First-principles data

r2SCAN meta-GGA run on ReSbO6 [R-3] finished: incompressibility = 71 GPa